Nb3Co (Pm-3n), (100) surface; DFT-r2SCAN; surface energy γ 2.60 J m-2
BaSrDy4O8 (Pmc21), (001) surface; DFT-r2SCAN; surface energy γ 1.15 J m-2
Sb3 Sn3 Y10 (P-62m), (10-12) surface; DFT-r2SCAN; surface energy γ 1.02 J m-2
Nb4W2Mo3 (P-3m1), (10-11) surface; DFT-r2SCAN; surface energy γ 3.35 J m-2
La4 S3 (I-43d), (110) surface; DFT-r2SCAN; surface energy γ 0.84 J m-2
Al2 Cu2 S1 Se3 (C2), (001) surface; r2SCAN+rVV10; surface energy γ 0.66 J m-2
Ge2 In2 O7 (Fd-3m), (331) surface; DFT-r2SCAN (remark: may be polar); surface energy γ 1.52 J m-2
In2 O7 Ti2 (Fd-3m), (100) surface; DFT-r2SCAN (remark: perhaps lowered by a distortion); surface energy γ 1.07 J m-2
Hf1 Mg1 N2 (R-3m), (10-14) surface; DFT-r2SCAN; surface energy γ 1.36 J m-2
Fe7 Pt6 (R-3m), (02-21) surface; DFT-r2SCAN; surface energy γ 1.92 J m-2
As4 Hg2 Si1 Sn1 (I-4), (110) surface; DFT-r2SCAN; surface energy γ 0.50 J m-2
Bi10 Ca2 O17 (P1), (001) surface; r2SCAN+rVV10; surface energy γ 0.21 J m-2
AgZnInTe3 (Cc), (110) surface; r2SCAN+rVV10; surface energy γ 0.45 J m-2
monoclinic Cu2SiS3, (010) surface; DFT-r2SCAN; surface energy γ 0.49 J m-2
Ca2 Ge2 O10 Ti1 Zr1 (P-1), (110) surface; DFT-r2SCAN; surface energy γ 0.83 J m-2
Ba3 Cd1 O9 Ta2 (P-3m1), (01-11) surface; DFT-r2SCAN; surface energy γ 1.08 J m-2
Os1 Si1 Zr1 (Pnma), (101) surface; DFT-r2SCAN; surface energy γ 2.14 J m-2
In3 Sb3 Ti10 (P-62m), (10-12) surface; DFT-r2SCAN; surface energy γ 1.44 J m-2
O4 Pb3 (Pbam), (100) surface; DFT-r2SCAN; surface energy γ 0.32 J m-2
Ba3 O6 Se1 (C2/m), (111) surface; DFT-r2SCAN; surface energy γ 0.62 J m-2
Br3 Rh1 (P6_3/mcm), (11-20) surface; r2SCAN+U+rVV10; surface energy γ 0.15 J m-2
Ta1 W5 (Cmmm), (130) surface; DFT-r2SCAN; surface energy γ 3.74 J m-2
Ba1 In4 Se7 (Pmn2_1), (101) surface; r2SCAN+rVV10; surface energy γ 0.53 J m-2
B2 Os1 W2 (Pnnm), (031) surface; DFT-r2SCAN; surface energy γ 2.68 J m-2
Cs1 F6 La1 Pb1 (Imm2), (121) surface; DFT-r2SCAN; surface energy γ 0.31 J m-2
C2 Mo1 W1 (Pmm2), (010) surface; DFT-r2SCAN; surface energy γ 3.79 J m-2
Ag3 In2 (P-3m1), (20-21) surface; DFT-r2SCAN; surface energy γ 0.75 J m-2
Ca2 In1 Pd2 (C2/c), (11-1) surface; DFT-r2SCAN; surface energy γ 0.92 J m-2
C5 Lu4 Ni2 (Pmm2), (120) surface, spin polarization neglected; DFT-r2SCAN; surface energy γ 1.94 J m-2
Au3 Rb1 Sn4 (P4/mmm), (102) surface; DFT-r2SCAN (remark: perhaps lowered by a distortion); surface energy γ 0.39 J m-2
Li1 Mn3 O6 (C2/c), (40-1) surface; DFT-r2SCAN; surface energy γ 1.00 J m-2
Sb5 Sm3 Ti1 (P6_3/mcm), (11-21) surface; DFT-r2SCAN; surface energy γ 0.75 J m-2